DFT results

[rev-vdW-DF2] In2Sc3N5 (space group C2/m, No. 12) (remark: doubtful): hole mass (harmonic mean over directions) = 0.512 m_e
[DFT-PBEsol] SiAs, sheet: hole mass (harmonic mean over directions) = 0.321 m_e
[DFT-r2SCAN] Cd4Zn2SeSTe4 (space group C2): hole mass (harmonic mean over directions) = 0.231 m_e, energy of mixing from Cd2ZnSTe2 and Cd2ZnSeTe2 in the Imm2 structure = -0.377 meV/atom
[DFT-PBE] Cd5SeTe4 (space group R3m, No. 160): hole mass (harmonic mean over directions) = 0.168 m_e